Calculated properties

The reaction O-H* + Ru(tmm)(CO)3 → O-Ru(CO)3(tmm·H)* (Ru(tmm)(CO)3 = tricarbonyl(trimethylenemethane)ruthenium) on aminated monoclinic HfO2(001), with 3.8 bridging NH2 and 3.8 bridging OH per nm² (1.06 nm² cell) was studied in r2SCAN+rVV10 (remark: not checked against measurements; the slab has a lower form), where its ΔE_rxn (separated reactants → adsorbed products) equals -0.63 eV.